Formula & Space group & Functional & Calculated band gap [eV] \\
\hline
Na3Cu3As2 & R-3m, no. 166 & HSE06 hybrid DFT & 0.88 \\